Calculated properties

CH* + O* → OH* + C* on the Ru(10-15) surface by RPBE//rev-vdW-DF2 (remark: not checked against measurements) => reaction energy (each species adsorbed separately) 0.34 eV
surface reaction CH2C(C)CH2(ads) + O(ads) → CH2C(C)CH(ads) + OH(ads) on Mo(111) by rev-vdW-DF2 (remark: not checked against measurements) => reaction energy (each species adsorbed separately) 0.22 eV